Simulation summary

crystal  space group  theory  remark  average volume per atom [Å³/atom]
TiTa2NbC4  I-4m2  DFT-PBEsol  -  11
LaBS3  P21/m  SevenNet-0 (machine-learned potential)  -  22
Nb3C2  P4/mbm  LAK  -  12
Sr2MnO3F  P4/nmm  MACE-MPA-0 (machine-learned potential)  not the ground state  15
Cs2Fe4Sb3P  Amm2  DFT-PBEsol  -  23
Ti3Co3Pt2Al2  C2/m  DFT-PBEsol  -  13
NaCaNi4In4  P-1  DFT-HSE06  -  20
Au3AgPd2Cr2  Fmmm  DFT-PBEsol  -  16
RhLaGeO  P4/nmm  DFT-PBEsol  -  18
Ge2ZrF8  C2/m  rVV10  -  16
BaMg2O3  Immm  DFT-PBEsol  -  13
In3Cu2Y3  P-62m  DFT-PBEsol  -  22
SrSe3  P-421m  PET-OMat-S (machine-learned potential)  -  27
NiCo3Ti2Si3Ge  P1  DFT-HSE06  -  13
Co8TiZr3Sc4  Pm-3m  DFT-r2SCAN  doubtful  16
Bi2GaZr3Ta3  P-62m  AM05  doubtful: the cell's symmetry or starting geometry may have kept it from a lower structure  20